Within HSE06 with r2SCAN's spin-orbit shift, the MoTeS/ZrSeS vdW heterojunction is found to have a computed E_g(ZrSeS) of 1.38 eV and a computed E_g(MoTeS) of 1.49 eV.